DFT results

1. α-cristobalite SiO2(101) surface with 4.9 single silanol groups per nm², band of the umbrella of CH3 bonded to N (mixed with the antisymmetric deformation of CH3 bonded to N; 6 modes per cell) at the reacting site after the step B-O-H* + Hf(NMe2)4 → B-O-Hf(NMe2)3* + HNMe2 (earlier: BCl3 binds at O-H and loses Cl as HCl, then H2O replaces the grafted group's Cl with OH, releasing HCl (twice)), 1.6 nm² per periodic cell: r2SCAN+rVV10 (remark: such values missed their lab check in r2SCAN+rVV10; the product may have lower forms) intensity-weighted band center in the harmonic approximation 1440 1/cm, harmonic band position after H → D exchange 1086 1/cm